r²SCAN run on Nb3AgO8 in P2_1/c finished: computed bandgap energy = 2.2 eV
r²SCAN run on Sn2PdMgBa in P4/nmm finished: elastic stiffness constant C11 = 98.6 GPa, elastic stiffness constant C12 = 24.3 GPa, elastic stiffness constant C13 = 42.9 GPa, elastic stiffness constant C33 = 86.8 GPa, elastic stiffness constant C44 = 36.2 GPa, elastic stiffness constant C66 = 25.5 GPa
r2SCAN+U run on CoCaLiF6 in C2/c finished: electron m* (∥ a) = 41 m₀
r²SCAN run on GaNiPd2 in Fm-3m finished: formation energy from the elements = -0.4 eV atom⁻¹